Calculated properties

| formula | system | method | remark | isotropic hyperfine parameter a for ²⁷Al [MHz] | axial part b of the aluminum-27 hyperfine interaction (A∥ = A_iso + 2b) [MHz] |
|---|---|---|---|---|---|
| w-aluminium nitride | Al-site Ca, charge 0, spin 1/2, about Cs symmetry, nucleus: Al with 4 N at 1.88 to 1.90 Å, 3.28 Å from the atom with the most spin, mean of 2 alike | HSE06 | the isotropic part lacks core polarization | 0.33 | 0.51 |
| alpha-aluminium oxide | Al-site C paired with Al-site Ge, charge -1, spin 1/2, about C3 symmetry, nucleus: Al with 6 O at 1.84 to 2.00 Å, 4.4 Å from the atom with the most spin, mean of 3 alike | DD-PBE0 on HSE06 geometries | this charge is never the stable one; the isotropic part lacks core polarization | 6.37 | 0.57 |